Crystal, Symmetry, Case, Functional, Remark, Result
α-quartz germanium dioxide, -, "germanium-site silicon complexed with germanium-site aluminum, charge 0, spin 1/2, about C1 symmetry, nucleus: Ge with 4 O at 1.73 to 1.75 Å, 3.72 Å from the atom with the most spin", r2SCAN on HSE06 geometries, "HSE06, which gave the structure, may spread the hole too far", germanium-73 quadrupole coupling constant (QCC) -12.6 MHz; N↑ − N↓ in the atom's Voronoi cell 0.000 electrons
wurtzite AlN, P63mc, "Ge on Al's site next to a vacancy of Al, charge -1, spin 1/2, about Cs symmetry, nucleus: Ge with 4 N at 1.79 to 1.91 Å, part of the defect, 4.9 Å from the atom with the most spin", DD-PBE0 on HSE06 geometries, -, germanium-73 quadrupole coupling constant (QCC) 40.2 MHz; N↑ − N↓ in the atom's Voronoi cell 0.000 electrons
C (carbon), "Fd-3m, no. 227", "carbon interstitial complexed with a substitutional germanium atom, charge -1, spin 1/2, about Cs symmetry, nucleus: Ge with 5 C at 1.80 to 2.08 Å, part of the defect, 2.43 Å from the atom with the most spin", hybrid DFT (HSE06), -, germanium-73 quadrupole coupling constant (QCC) 25.4 MHz; η 0.67; N↑ − N↓ in the atom's Voronoi cell 0.003 electrons; spin-up minus spin-down p occupation in the atom's PAW sphere 0.002 electrons
monoclinic zirconia, -, "zirconium-site hafnium complexed with zirconium-site germanium, charge -1, spin 1/2, about C1 symmetry, nucleus: Ge with 3 O at 1.84 to 1.87 Å, part of the defect and with the most spin", DD-PBE0 on HSE06 geometries, this charge is never the stable one, germanium-73 quadrupole coupling constant (QCC) 30.4 MHz; N↑ − N↓ in the atom's Voronoi cell 0.480 electrons
alpha-alumina, "R-3c, no. 167", "aluminum-site zirconium complexed with aluminum-site germanium, charge -1, spin 1/2, about C3 symmetry, nucleus: Ge with 3 O at 2.00 to 2.01 Å, part of the defect and with the most spin", hybrid DFT (HSE06), -, germanium-73 quadrupole coupling constant (QCC) 132 MHz; η 0.00; N↑ − N↓ in the atom's Voronoi cell 0.409 electrons; s-orbital spin population in the atom's PAW sphere 0.062 electrons; spin-up minus spin-down p occupation in the atom's PAW sphere 0.229 electrons; d-projected spin magnetization within the atom's PAW sphere 0.003 electrons